With DFT (r2SCAN), we obtain for largely disordered CdTi on amorphous ZrO2 with 7 O/nm² between them (remark: a learned potential made the glass) a work function of the parted electrode of 4.709 eV.